DFT results

Within r2SCAN+U, F19Fe10O [P1] is found to have an average QTAIM atomic volume of Fe of 9.6 Å³, an average QTAIM atomic volume of O of 14.3 Å³ and an average QTAIM atomic volume of F of 13.3 Å³. Mg4Pd7Ga6 [Im-3m] was studied in r2SCAN, where its wavelength of the dip in reflectivity equals 400 nm and its reflectance at the dip equals 53 %. Ge3VY [P63/mmc] was studied in r2SCAN, where its magnetization M equals 0.00 μ_B/atom. Within r2SCAN, Ga7MgSr2 [P-4m2] is found to have a bulk modulus B0 of 54 GPa. Se4SrY2 [Pnma] was studied in r2SCAN+rVV10, where its avg. Bader charge (Sr) equals 1.54 e, its avg. Bader charge (Y) equals 1.97 e and its avg. Bader charge (Se) equals -1.37 e. Within r2SCAN, AgCu3Ga4Sr2 [P-4m2] is found to have an avg. Bader charge (Sr) of 1.38 e, an avg. Bader charge (Cu) of -0.50 e, an avg. Bader charge (Ag) of -0.57 e and an avg. Bader charge (Ga) of -0.17 e. Within r2SCAN+rVV10 shifted to the HSE06 gap, C16H14CdN4O2Se2 [P21/c] is found to have a direct optical absorption onset E_onset at 1 μm⁻¹ of 3.59 eV, a calculated energy difference ΔE (absorption onset minus band gap) of 0.16 eV, a direct optical absorption onset E_onset at 10 μm⁻¹ of 4.91 eV, a direct-transition absorption coefficient α(589 nm) of 0.00 per μm and an ideal solar cell efficiency for a 0.5 μm thick absorber with direct absorption only of 0.9 %. Within r2SCAN, CaPd2Sn2 [P4/nmm] is found to have an absorption cross section per unit volume of a small sphere in water from 400 to 700 nm of 37 μm²/μm³ and an absorption cross section per unit volume of a small sphere in water from 700 to 1350 nm of 3.9 μm²/μm³. Within r2SCAN, B4HfMg [P6/mmm] is found to have an interband imaginary permittivity ε″ at 3 eV of 8.1 and an interband imaginary permittivity ε″ at 5 eV of 7.2. BrF8K2 [C2/m] was studied in HSE06, where its calculated Eg equals 3.92 eV. ClN3Pa2 [C2/m] was studied in r2SCAN+rVV10, where its average QTAIM atomic volume of Pa equals 17.1 Å³, its average QTAIM atomic volume of N equals 13.8 Å³ and its average QTAIM atomic volume of Cl equals 28.1 Å³. TlRuBr6 [C2/m] was studied in r2SCAN+rVV10, where its enthalpy of formation equals -0.46 eV atom⁻¹. BCaO5W [C2/c] was studied in r2SCAN+U, where its bandgap pressure coefficient αP equals -22.1 meV/GPa, its calculated band-gap deformation potential dE_g/d ln V equals 3.62 eV, its calculated logarithmic volume derivative of the minimum direct bandgap equals 3.64 eV, its d ln μ/d ln V of the magnetic moment μ equals 0.07 and its bulk modulus equals 164 GPa. CoIr8Rh2 [C2/m] was studied in r2SCAN, where its largest on-site spin moment (sphere-integrated) equals 1.97 μB. AgCoF5 [C2/c] was studied in r2SCAN+U, where its bandgap pressure coefficient αP equals -22.3 meV/GPa, its calculated band-gap deformation potential dE_g/d ln V equals 0.74 eV, its calculated logarithmic volume derivative of the minimum direct bandgap equals 0.37 eV, its d ln μ/d ln V of the magnetic moment μ equals -0.05 and its bulk modulus equals 33.2 GPa. Within r2SCAN+rVV10 shifted to the HSE06 gap, C12H12BN8Tl [P-1] is found to have a direct optical absorption onset E_onset at 1 μm⁻¹ of 5.26 eV, a calculated energy difference ΔE (absorption onset minus band gap) of 0.06 eV, a direct optical absorption onset E_onset at 10 μm⁻¹ of 5.37 eV, a direct-transition absorption coefficient α(589 nm) of 0.00 per μm and an ideal solar cell efficiency for a 0.5 μm thick absorber with direct absorption only of 0.0 %.